crystal; space group; method; bulk modulus [GPa]
YSc₄; I4/mmm, no. 139; PET-OMAD-S (machine-learned potential); 47